DFT results

crystal, space group, case, theory, remark, result
ε-Mn4N, -, "In dopant on a Mn site (In_Mn) (12-fold site), 1 in 32", optPBE-vdW, -, DOS near EF (about ±0.4 eV) 1.198 states/eV per atom; spin polarisation in the vicinity of the Fermi level 11.50 %; net spin magnetic moment per cell 89.15 Bohr magnetons; highest spin magnetic moment among all atomic sites 3.639 Bohr magnetons
Ge1 Hf2 O8 Ti1, "P2, no. 3", -, GW (G₀W₀@r²SCAN), -, computed maximum bandgap in the neighbourhood of the Fermi energy 5.334 eV; computed energy gap between occupied and unoccupied states 5.334 eV
Nb1 Rh1 Sb1, "F-43m, no. 216", -, MACE-MPA-0 (machine-learned potential), -, atomic volume 20.2 Å3/atom
CdSe, Fm-3m, "Sb substituting for Cd, 1 in 16", MS1, doubtful: it includes the strain energy of another functional's geometry, substitution energy E_sub 0.27 eV
Ca1 Mg4 Pd2, "P42/mnm, no. 136", "(001) slab, 8.8 Å film", SCAN+rVV10, doubtful, DOS near EF (about ±0.2 eV) 0.538 states/eV per atom
La2 O6 V1 Zn1, "R-3, no. 148", "neutral vanadium on the La site, 30-atom cell", r2SCAN, -, mean outward relaxation of the nearest neighbours around the defect -0.411 Å; max. displacement of host atoms 0.424 Å
Cd6 S2 Se3 Te1, "Cm, no. 8", "Bi dopant on a Se site (Bi_Se) (site 2 of 3), 1 in 9", PBEsol, "doubtful: the moment doesn't fit the electron count, so bands are partly filled on this k-mesh", net spin magnetic moment per cell 0.865 Bohr magnetons; highest spin magnetic moment among all atomic sites 0.167 Bohr magnetons
Bi6 S4 Se2 Te3, "Cm, no. 8", -, r²SCAN+D3(BJ), -, electron effective mass 0.21 mₑ